DFT results

formula; symmetry; measured; functional; proportion of κL due to wave-like phonon tunnelling at 300 K (Boltzmann equation, r2SCAN) [%]; ratio of largest to smallest principal lattice thermal conductivity at 300 K from the phonon Boltzmann equation at the r²SCAN level; 300 K lattice thermal conductivity (LTC) in the lowest-κ direction from r2SCAN Boltzmann transport calculations [W/mK]; average frequency-normalised phonon linewidth at 300 K (Boltzmann transport, r2SCAN) [%]; average lattice thermal conductivity at 300 K from the Boltzmann transport equation with r2SCAN [W/mK]
antifluorite Mg2Ge; Fm-3m; thermal conductivity = 0.0628 W/(cm K); Boltzmann equation in r²SCAN; 2.10; 1.00; 10.14; 1.14; 10.14
tetragonal BeSb2Si; I-42d; -; Boltzmann equation in r²SCAN+rVV10; 0.15; 1.07; 76.96; 0.15; 80.40